MgZnGeSiN4 (P1, triclinic) / PBEsol+D3 (remark: doubtful: it includes the strain energy of another functional's geometry) / energy of mixing from Mg2GeSiN4 and Zn2GeSiN4 in the Pc structure -1.555 meV/atom